{"formula": "InSbTe₃", "sg": "P2₁/m", "xc": "HSE06 hybrid DFT", "calculated band gap E_g [eV]": 0.00}